According to r2SCAN, the Ce-Pt-In compound CePtIn₂ (space group Cmcm) has a maximum atomic magnetic moment μ_max of 1.06 μ_B, a Js of 0.16 T, an abs(P(EF)) of 14 % and an energy of the lowest non-ferromagnetic order relative to the ferromagnetic state of 6 meV per magnetic atom.